Task: estimate the rev-vdW-DF2 result for NH3 adsorbed on Ru(0001) precovered with 2.9 tmm per nm² (1.02 nm² cell, tmm: trimethylenemethane).
Answer: shortest bond from adsorbate N to surface Ru 2.18 Å and N-H bond length within the adsorbate 1.02 Å

Q: What does r2SCAN+rVV10 give for SiMe2(NMe2)2 adsorbed on bare RuO2(110) (molecular adsorption, coverage 0.85 nm⁻²) (remark: the slab's magnetism is unchecked; the slab's magnetism is probably much exaggerated; at best metastable, as a reacted form is lower in r2SCAN+rVV10)?
A: The shortest bond from adsorbate N to surface Ru is 2.35 Å, the largest change in Si-N bond length on adsorption is 0.106 Å, the largest change in C-N bond length on adsorption is 0.047 Å and the largest change in Si-C bond length on adsorption is -0.018 Å.

Q: What does r2SCAN+rVV10 give for EtNH2 adsorbed on bare RuAl(110) (coverage 1.00 per nm², intact)?
A: The shortest bond from adsorbate N to surface Ru is 2.23 Å, the largest change in C-H bond length on adsorption is 0.020 Å and the largest change in C-N bond length on adsorption is 0.018 Å.